Computed values

Calculations on La₂Pd₆As [Fm-3m] with r2SCAN yield a cell volume per atom of 19.4 Å³/atom.

Calculations on BeGa₂S₄ [I-4] with PBEsol yield a bulk modulus of 57 GPa.

With r2SCAN, we obtain for ordered PdIn₀.₅Al₀.₅ [P4/mmm] a computed VBM–CBM gap of 0.00 eV.

Calculations on YInTe2 [R-3m] with HSE06 yield a computed VBM–CBM gap of 0.41 eV.